triclinic Rb2 S1 Sb2 Te3 in P1, #1 by GGA-PBEsol → m$_e$* 0.52 m₀
Ru2CuAl in Fm-3m by HSE → enthalpy of formation -0.06 eV atom⁻¹
Sc2NiAg in P4/mmm by PBEsol+DMFT → calculated VBM–CBM gap 0.00 eV
orthorhombic hafnium sulfide (HfS$_2$) in Pbca, #61 by SCAN+rVV10 → calculated direct gap E$_g$,dir 1.550 eV
DyRu2P2 in #139 by GGA-PBEsol → cell parameter a 4.010 Å, unit cell dimension c 9.479 Å, ρ 9.296 g/cm^3, ⟨d$_{NN}$⟩ 2.478 Å
La2CrNiO6 in R-3 by GGA-PBEsol → polycrystalline transverse sound velocity 2.889 km s⁻¹, Debye characteristic temperature from elastic data 430.7 K
tetragonal Ag1 N2 P1 in I$\bar{4}$2d, #122, at p = 16 GPa by r²SCAN → lowest Γ-point phonon frequency excluding acoustic modes (imaginary reported as negative) 106.0 cm^-1, average high-frequency dielectric constant 5.487, mean long-wavelength refractive index 2.342, birefringence (n$_e$ − n$_o$) -0.065
orthorhombic magnesium mercury sulfide (MgHgS$_2$) in Pmc2$_1$, #26 by r2SCANh → calculated direct gap E$_g$,dir 2.203 eV
trigonal La3 S2 Se1 in P$\bar{3}$m1, #164, lattice parameters set to Y$_3$SeS$_2$ values by r²SCAN → ⟨d$_{NN}$⟩ 2.785 Å, mean distance d$_{avg}$ of the 6 nearest atoms from the La site 2.803 Å
rhombohedral titanium vanadium molybdenum oxide (TiVMo$_2$O$_6$) in R3, #146, biaxially strained by +3.6% in the (0001) plane by PET-OMat-S (machine-learned potential) → strain energy 22.68 meV atom⁻¹, direction-averaged in-plane stress σ$_{ip}$ (positive for tension) 8.425 GPa
trigonal cadmium mercury telluride (Cd$_3$HgTe$_4$) in P3m1, #156 by Stillinger-Weber (force field) → atomic volume 33.9 Å³ per atom
rhombohedral Al3 Si2 in R$\bar{3}$m, #166 by r2SCAN-L → DOS near E$_F$ (about ±0.2 eV) 0.384 states/eV per atom
rock-salt BaO, under uniaxial strain of +0.8% in the [001] direction by GGA-PBEsol → strain energy 0.435 meV atom⁻¹, longitudinal stress in uniaxial tension (+) or compression (−) 0.831 GPa
tetragonal Ta-Rh-Cu compound TaRh$_2$Cu in P4/mmm, #123 by r²SCAN → ρ 13.35 g/cm^3, ⟨d$_{NN}$⟩ 2.660 Å, cell parameter a 3.989 Å, unit cell dimension c 3.520 Å, mean distance d$_{avg}$ of the 12 nearest atoms from the Cu site 2.714 Å
orthorhombic In2 Mo1 O8 Se1 in Cmmm, #65 by GGA-PBEsol (remark: without LO-TO splitting) → highest-frequency Γ mode without LO–TO splitting 781 cm^-1
tetragonal sodium calcium magnesium arsenide (Na$_2$CaMgAs$_2$) in P$\bar{4}$m2, #115 by N12 (remark: without LO-TO splitting) → highest-frequency Γ mode without LO–TO splitting 270 cm^-1
cubic Au-Al compound AuAl in P2$_1$3, #198, lattice parameters set to PdAl values by EAM (force field) (remark: without LO-TO splitting) → highest-frequency Γ mode without LO–TO splitting 288 cm^-1
HfIn2Al in I-4m2 by GGA-PBEsol → Debye characteristic temperature from elastic data 312.8 K
Cu2ScAlSe4 in I-42m, tetragonal, (001) plane strained biaxially by +0.5% by HSE → calculated VBM–CBM gap 2.30 eV
trigonal C3 Si2 Ta1 in P3m1, #156, under uniaxial strain of +1% in the [0001] direction by r²SCAN → average strain perpendicular to the loading direction -0.171 %
tetragonal cesium sodium cadmium sulfide (CsNaCdS$_2$) in I$\bar{4}$m2, #119 by r²SCAN → calculated VBM–CBM gap 2.23 eV
tetragonal Cd1 Cu1 Mg1 Se4 Zn1 in I$\bar{4}$, #82, at p = 4 GPa by GGA-PBEsol → calculated VBM–CBM gap 0.00 eV
Ga5P2As2Sb in I-4m2 by r²SCAN → enthalpy of formation -0.40 eV atom⁻¹
TiAuZn2 in P4/mmm by RPA@r2SCAN → enthalpy of formation -0.23 eV atom⁻¹